First-principles data

Q: What does transition-state theory on rev-vdW-DF2//r²SCAN+rVV10 give for the reaction Si2H6(g) → SiH3* + SiH3* (dissociative adsorption) at the two atoms of one dimer (bare Ge and bare Ge) on hydrogen-passivated (2×1) reconstruction of the silicon (001) surface, outside the reaction site (cell cross-section 2.36 nm² parallel to the surface) (remark: r2SCAN+rVV10 missed its lab check on barriers)?
A: The log10 of the rate constant of crossing the barrier in s⁻¹ (from the adsorbed state, 800 °C) is 8.2 and the log10 of the rate constant of crossing the barrier in s⁻¹ (from the adsorbed state, 1000 °C) is 8.9.

Q: What does r²SCAN+rVV10 give for substitutional Cu on the In site in freestanding InSe monolayer (remark: such values missed their lab check)?
A: The transition level above valence band (0/-1) is 1.34 eV, the transition level below conduction band (0/-1) is 0.73 eV, the transition level relative to the vacuum level (0/-1) is -4.93 eV, the transition level above valence band (-1/-2) is 2.30 eV, the transition level below conduction band (-1/-2) is -0.23 eV and the transition level relative to the vacuum level (-1/-2) is -3.97 eV.